crystal; space group; functional; remark; result
Ti2MoSi2N6; P63/mmc; r2SCAN; the magnetic order is undecided; "max. atomic moment 0.26 μB; volume magnetization μ0M 0.13 T; Fermi-level spin polarization magnitude 15 %; energy advantage of parallel spin alignment over the best alternative arrangement 0.0 meV per magnetic atom"
Cs6Cr7Te10 (cesium chromium telluride); Amm2; r2SCAN; -; "max. atomic moment 3.68 μB; volume magnetization μ0M 0.05 T; energy advantage of parallel spin alignment over the best alternative arrangement -36 meV per magnetic atom"